Hf1 Ni1 O6 Sr2 [P4/mmm], P4/mmm chemical order, 67% hetero-pairs
functional: MACE-MPA-0 (machine-learned potential)
V/N: 12.7 Å3/atom

Se1 Te1 Zr1 [I2_12_12_1]
functional: M06-2X
computed VBM–CBM gap: 3.77 eV